| Compound | System | Functional | Remark | Result |
|---|---|---|---|---|
| F diffusion along the (11-24)[1-100] symmetric tilt grain boundary in hcp Ru | - | r2SCAN | this method missed its lab check | excess energy of F on a substitutional site over the most favorable F configuration there 0.00 eV; relative energy of interstitial F, referenced to the most stable F state there 0.05 eV |
| F diffusion along the coincidence interface of Cu(111) with N-terminated WC-type TaN(0001) | matched at 4:3 surface cells, rotated by 30°, TaN strained by -0.6% and -0.6% | RPBE | the same calculation in r2SCAN missed its lab check; an idealized interface | excess energy of F on a substitutional site over the most favorable F configuration there 0.00 eV; energy of substitutional F paired with an Cu-site vacancy, relative to the lowest-energy F state there 0.08 eV |
| F diffusion along the Σ3 (111)[1-10] symmetric tilt grain boundary in fcc Ir | - | r2SCAN | this method missed its lab check | excess energy of F on a substitutional site over the most favorable F configuration there 0.00 eV; energy of substitutional F paired with an Ir-site vacancy, relative to the lowest-energy F state there 0.10 eV; relative energy of interstitial F, referenced to the most stable F state there 2.35 eV |